## BN (F-43m), interstitial H, charge 0, spin 1/2, about C3v symmetry, nucleus: B with 4 N at 1.54 to 1.57 Å, 2.23 Å from the atom with the most spin, mean of 3 alike
hybrid DFT (HSE06) results
remark: in a test radical the isotropic part was over 25% off the all-electron value
isotropic ¹¹B hyperfine coupling constant: 14.6 MHz
A_dip(¹¹B) (A∥ = A_iso + 2A_dip): -0.99 MHz